First-principles data

According to r2SCAN, Zn4SnSiO8 in I-4 ((110) plane strained biaxially by -1.5%) has a calculated smallest direct gap of 2.421 eV. At the PBEsol level, InWO2 in R-3m shows an E_f of -1.19 eV atom⁻¹. According to SevenNet-0 (machine-learned potential), K2As2SnS6 in P-3 (remark: doubtful) has an E_f of -0.61 eV atom⁻¹. According to PBEsol, Ga3AlN4 in P3m1 (+1% biaxial strain in the (10-10) plane, other dimensions held) has a nearest-neighbor distance averaged over all atoms of 1.936 Å, a shortest bond length from Al to its first coordination sphere of 1.911 Å and a maximum distance from Al to its first-shell neighbors of 1.928 Å. According to HSE06, Lu3NTe3 in P-62m has a calculated smallest direct gap of 1.165 eV. At the EAM (force field) level, L12 Au3Cu (uniaxial [001] strain of +2%, laterally clamped) shows an energy difference ΔE with respect to the unstrained lattice of 3.533 meV/atom and a uniaxial tensile stress (negative in compression) of 3.536 GPa. At the optB86b-vdW level, lithium tantalum niobium sulfide (Li2TaNbS6) in R3 (remark: doubtful: it includes the strain energy of another functional's geometry) shows an E_f of -1.10 eV atom⁻¹. According to vdW-DF2, SnSi2C3 in P3m1 (remark: doubtful: it includes the strain energy of another functional's geometry) has an E_f of 0.63 eV atom⁻¹. When AlN (F-43m) is measured, a = 4.38 Å (zincblende, 298 K). When AlN (2H, P63mc) is measured, the density is 3.26 g/cm³. At the PBE level, zinc-blende aluminum nitride shows a lattice parameter a of 4.401 Å, a density ρ of 3.194 g cm⁻³ and a nearest-neighbor distance averaged over all atoms of 1.906 Å. According to PBEsol, potassium magnesium hydride (K2MgH4) in I4/mmm ((001) plane strained biaxially by +1.2%) has a calculated band gap of 3.31 eV. According to HSE06, LiNbCl6 in R-3 has a calculated smallest direct gap of 3.212 eV. According to PBE, HfZr2TiO8 in I-4 has a calculated smallest direct gap of 3.447 eV.